{"formula": "SnSi4C5", "sg": "R3m", "xc": "GFN1-xTB (tight binding)", "K0 [GPa]": 200}